{"compound": "triclinic InHg3Se4Br", "space_group": "P1", "method": "r2SCAN+rVV10", "density [g/cm³]": 6.98, "energy above competing phases [meV/atom]": 39, "cohesive energy [eV/atom]": 2.32}
{"compound": "cubic perovskite OsKO3", "method": "r2SCAN", "density [g/cm³]": 7.81, "energy above competing phases [meV/atom]": 43, "cohesive energy [eV/atom]": 4.93}
{"compound": "monoclinic Te7O12F4", "space_group": "C2/c", "method": "r2SCAN+rVV10", "density [g/cm³]": 5.57, "energy above competing phases [meV/atom]": 35, "cohesive energy [eV/atom]": 3.76}
{"compound": "Mn3CuAu", "space_group": "I4mm", "method": "r2SCAN", "density [g/cm³]": 9.62, "cohesive energy [eV/atom]": 3.60, "states at Fermi level [per eV per atom]": 0.33}
{"compound": "PbICl", "space_group": "P-62m", "method": "r2SCAN+rVV10", "density [g/cm³]": 6.91, "energy above competing phases [meV/atom]": 28, "cohesive energy [eV/atom]": 3.03}
{"compound": "hexagonal InMgLa", "space_group": "P-62m", "method": "r2SCAN", "density [g/cm³]": 5.37, "energy above competing phases [meV/atom]": -47, "cohesive energy [eV/atom]": 3.22, "states at Fermi level [per eV per atom]": 0.14}
{"compound": "monoclinic NiBa2H6", "space_group": "C2/m", "method": "r2SCAN+rVV10", "density [g/cm³]": 4.33, "energy above competing phases [meV/atom]": 46, "cohesive energy [eV/atom]": 3.08}
{"compound": "cubic AlOs2Si", "space_group": "Fm-3m", "method": "PBEsol", "density [g/cm³]": 14.02, "states at Fermi level [per eV per atom]": 0.46}